H/Ge(110) at a coverage of one H on every top-layer Ge atom, etch step (*Ge)(*GeH)2GeH + H2(g) → (*Ge)(*GeH)GeH2 + *GeH2 (H2 breaking the Ge-Ge chain bond), 1.36 nm² cell by r2SCAN+rVV10 => length of the new Ge-H bond in the product (shorter of two) 1.53 Å, length of the new Ge-H bond in the product (longer of two) 1.53 Å